Calculated properties

1. Bi<sub>6</sub>TiV<sub>2</sub>O<sub>16</sub> [C2]: r2SCAN maximum effective transverse piezoelectric coefficient e<sub>31</sub>,f 1.10 C/m2, maximum energy harvesting figure of merit 3.0 GPa
2. Ba<sub>2</sub>ScGaTe<sub>5</sub> [Cmc2<sub>1</sub>]: r²SCAN+rVV10 and r²SCAN maximum effective transverse piezoelectric coefficient e<sub>31</sub>,f 0.39 C/m2, maximum energy harvesting figure of merit 1.1 GPa
3. AgInSeS [Cc]: r²SCAN+rVV10 and r²SCAN maximum effective transverse piezoelectric coefficient e<sub>31</sub>,f 0.46 C/m2, maximum energy harvesting figure of merit 2.2 GPa
4. As<sub>2</sub>SO<sub>6</sub> [P2<sub>1</sub>2<sub>1</sub>2]: r²SCAN+rVV10 and r²SCAN maximum effective transverse piezoelectric coefficient e<sub>31</sub>,f 0.17 C/m2, maximum energy harvesting figure of merit 0.6 GPa